Calculated properties

Compound, Symmetry, Functional, Mean Sc–neighbor distance (4 nearest neighbors) [angstrom]
GaSc3AlN5, P1, HSE06 hybrid DFT, 2.091
Lu₃ScS₃O₄, Amm2, HSE06 hybrid DFT, 2.079